Q: What does r2SCAN meta-GGA give for LiSc3C4 (Immm)?
A: The bulk modulus is 138 GPa.

Task: estimate the r2SCAN meta-GGA result for Li₂TlBO₄ (No. 121).
Answer: bulk modulus 107 GPa